Simulation summary

At the r²SCAN+rVV10 level, the band of the symmetric C-H stretch of CH3 bonded to Si (3 modes per cell) at the reacting site after the step N-H* + SiMe3(NMe2) → N-SiMe3* + HNMe2 on (10-10) surface of GaN with one NH₂ group bonded to each outermost gallium and one hydrogen atom to each outermost nitrogen (1.0 nm² cell) (remark: the product may have lower forms) shows a harmonic band position averaged over modes with intensities as weights of 3003 cm⁻¹, a Morse estimate of the anharmonic vibrational wave number of 2875 cm⁻¹ and a vibrational wavenumber in the harmonic approximation with hydrogen exchanged for deuterium of 2157 cm⁻¹.
At the ωB97M-V/SMD//B3LYP-D4 level, Ge-Si bond oxidation by H₂O₂ + NH₃ in water (SiGe, cluster model GeH₃-SiH₃) (3 further explicit waters, etchant at 1 mol/L, its parts already together, multistep oxidation) (remark: this method missed its lab check; ωB97M-V's barriers for Ge and SiGe are far above those from measured etch rates) shows a gas-phase electronic contribution to ΔG‡ at 25 °C of 57.3 kJ mol⁻¹, a continuum solvation component of the Gibbs free energy barrier at 25 °C of -29.7 kJ mol⁻¹, a ZPE contribution to ΔG‡ at 25 °C of 5.7 kJ mol⁻¹, a thermal correction to ΔH‡ at 25 °C (ZPE not included) of 0.5 kJ mol⁻¹ and an entropic contribution (−TΔS‡) to the Gibbs free energy of activation at 25 °C of 48.8 kJ mol⁻¹.
According to r²SCAN on HSE06 geometries, a ruthenium-for-aluminum substitution (RuAl) in corundum (Al₂O₃) (charge -2, spin 1/2, about C1 symmetry, nucleus: O with 3 Al at 1.75 to 1.90 Å and 1 Ru at 2.30 Å, 2.3 Å from the atom with the most spin) (remark: this charge is never the stable one) has a ¹⁷O NQCC of 2.37 MHz and a spin-up minus spin-down electron count in the atom's Voronoi cell of 0.094 electrons.
According to optB88-vdW//rev-vdW-DF2, CH₂CCH₂* on Si-terminated IrSi(011) (b < a < c) at a preadsorbed Si coverage of 15.3 nm⁻² (1.57 nm² cell) (remark: the same calculation in rev-vdW-DF2 missed its lab check on clean surfaces; the surface itself rearranges; the layer is metastable) has an adsorption energy E_ads (negative = bound) of -2.44 eV and an adsorption energy penalty vs. the clean surface (positive = weaker binding) of -0.75 eV.
At the HSE06 on r²SCAN+rVV10 geometries level, Sn-doped polar orthorhombic HfO₂ (Pca2₁) with Sn on 6.25% of cation sites ((111) film at -2% biaxial strain, one quasi-random Hf30Sn2O64 cell, uniform polarization reversal with oxygen crossing the cation planes, through Pbcm) shows a calculated Eg (at the transition state) of 5.6 eV.
According to r²SCAN+rVV10 on rev-vdW-DF2 geometries, an ordered monolayer of the sulfonic acid C4H10O3S (R-SO3H → RSO3* + ½ H2, R = butyl) on pristine Pt(111) (3.75 molecules per nm², 1 per cell) (remark: not checked against measurements) has a ΔE_rxn per molecule (vs uncoated surface + gas, negative if favourable) of -0.91 eV and a substrate workfunction (WF) before SAM deposition of 5.85 eV.
At the rev-vdW-DF2 level, dissociation of adsorbed cyclo[C(CC)CCHCHCH] into cyclo[C(CC)CCCHCH]* and H* on Al/Ru-terminated RuAl(110) shows a C-H separation at the saddle point for the dissociating bond of 1.58 Å, a magnitude of the imaginary frequency at the transition state in the rigid-slab approximation of 923 cm⁻¹, a total net Bader charge of the adsorbed species in the TS geometry of -2.03 e and a ZPVE correction to the forward barrier height of -0.17 eV.
At the rev-vdW-DF2 level, CH₂C(CH₂)NCCH₂/CoSi₂(110) with mixed Co/Si termination (remark: this method missed its lab check) shows a formation energy referenced to gas-phase CH₄, NH₃ and H₂ of 4.95 eV.
At the r²SCAN+rVV10 level, the etch step (*O)2SiF2 + Cl2(g) → (*O)SiClF2 + *OCl (Cl2 breaking the Si-O back bond; once the site has reacted with 1 HF) on a-SiO₂ surface, F surface density 4.1 nm⁻² (at a site where one Si atom starts bonded to F at 1.56, F at 1.57, O at 1.60, O at 1.60 Å, 1.45 nm² cell) (remark: one patch of a glass that a learned potential made; one site of one small amorphous model; the surface is metastable, as it has a lower form) shows a change in zero-point energy from the adsorbed state to the transition state of -0.02 eV, a zero-point correction to the apparent activation barrier, measured from the separated reactants of 0.00 eV, a ZPE correction to the adsorption energy before reaction of 0.02 eV and a ΔZPE of reaction (separated reactants → product) of 0.01 eV.
According to ωB97M-V/C-PCM//B3LYP-D4, hydrated HF and H₃O⁺ cleaving the Ge-Ge bond of Ge(OH)₃-GeH₃, a cluster model of Ge (3 further explicit waters, etchant at 1 mol/L, its parts already together, associative path) (remark: this method missed its lab check; in ωB97M-V/SMD it lies below a neighboring minimum, so is no barrier from that side) has a G_rel of the 3rd TS (H transfer, T = 25 °C, zero at separated reactants) of 184.6 kJ mol⁻¹.
According to HSE06 at r²SCAN's lattice, the carbon–arsenic complex (Cᵢ–As_C) in cubic diamond (C) (charge +2, C1 but nearly Cs symmetry) has a smallest bond length r(C–C) in the defect center of 1.301 Å.
At the ωB97M-V//ωB97X-D3(BJ) level, the gas-phase dissociation Ti(NMe2)3(SMe) → Ti(NMe2)2(SMe) + NMe2 (remark: not checked against measurements) shows a bond cleavage energy at 0 K of 3.26 eV.
According to HSE06 on r²SCAN geometries, an O atom (neighbours Ga at 1.82 Å (which has 3 O), Ga at 1.88 Å (4 O), Zn at 2.05 Å (4 O); 2.54 Å from the defect) at an O vacancy holding one H (charge +1; as H on metal; the missing O was bonded to 1 Ga and 3 Zn; nearest metals Ga at 1.8 Å, Zn at 2.1 Å, Zn at 2.6 Å, Zn at 2.8 Å and Ga at 3.2 Å) in amorphous Ga-Zn-O with Ga:Zn = 1:5 (remark: such values missed their lab check; a learned potential made the glass) has a ¹⁷O C_Q of 5.29 MHz and a quadrupolar asymmetry of 0.68.
According to HSE06, the vacancy–phosphorus complex (VO–PSi) in ZrSiO₄ (I4₁/amd) (charge 0, spin 1/2, about Cs symmetry, nucleus: O with 1 Si at 1.63 Å and 2 Zr at 2.12 to 2.28 Å, 5.77 Å from the atom with the most spin) has an isotropic ¹⁷O hyperfine constant A_iso of -11.7 MHz, a ¹⁷O anisotropic HFCC A_aniso (A∥ = A_iso + 2A_aniso) of -0.65 MHz, a ¹⁷O NQCC of -2.99 MHz, a η_EFG of 0.76, a spin-up minus spin-down electron count in the atom's Voronoi cell of 0.007 electrons and a local s-channel spin population (PAW-sphere projection) of 0.001 electrons.
According to HSE06 on r²SCAN geometries, a Zn atom (bonded to 4 O; to 5 O without the defect; 2.22 Å from the defect) at an O vacancy (charge 0; the missing O was bonded to 2 In and 1 Zn; nearest metals In at 1.2 Å, In at 2.1 Å, Zn at 2.2 Å, Zn at 3.1 Å and In at 3.4 Å) in amorphous In-Zn-O with In:Zn = 5:1 (remark: such values missed their lab check; a learned potential made the glass) has a C_Q (e²qQ/h) of ⁶⁷Zn of 30.9 MHz.
According to r²SCAN, interstitial hydrogen in amorphous indium gallium tin oxide (In:Ga:Sn = 4:1:1) (155-atom sample no. 6) (remark: a learned potential made the glass; the activation energy is too high, to judge by measurements on In-Ga-Zn oxides) has an Em (long-range, from the deepest site), q = +1 of 1.44 eV.